Q: What does DFT-r2SCAN give for amorphous Co57Ni18Zr14Hf11 (remark: a learned potential made the glass)?
A: The gravimetric density is 9.476 g/cc, the mean bond length is 2.664 angstrom and the per-atom formation energy is -0.101 eV atom⁻¹.

Task: estimate the DFT-r2SCAN result for amorphous 53HfO2–47TiO2 (mol%) (remark: a learned potential made the glass).
Answer: static relative permittivity εr 23.2